Compound; Space group; Method; Remark; E_form [eV per atom]
Hf2TaS5Se; P3m1, No. 156; PBE+D3(BJ); -; -1.44
AlB3N4; P-6m2, No. 187; r2SCAN+rVV10; doubtful: it includes the strain energy of another functional's geometry; -0.76
Sc2GaAl; Cmmm, No. 65; DFT-LDA; -; -0.58
Hg4SSe3; Pm, No. 6; DFT (PBE); -; -0.18
MgZn3Te4; P3m1, No. 156; r2SCAN+D3(BJ); doubtful: it includes the strain energy of another functional's geometry; -0.63
Re5As4; I4/m, No. 87; DFT-LDA; doubtful: it includes the strain energy of another functional's geometry; 0.13
Ag2ZrWO6; R-3, No. 148; DFT (r2SCAN); doubtful: it includes the strain energy of another functional's geometry; -2.07
NbReS2Se2; P3m1; PBE+D3(BJ); -; -0.66
Sc5InN6; C2/m; DFT (r2SCAN); -; -1.80
In5GaSbPAs4; Pm; DFT-LDA; doubtful: it includes the strain energy of another functional's geometry; -0.14
Ni3PdIn2; I4mm, No. 107; DFT (PBE); doubtful: it includes the strain energy of another functional's geometry; -0.10
K2AuNbO4; P-6m2, No. 187; MACE-MPA-0 (machine-learned potential); -; -1.54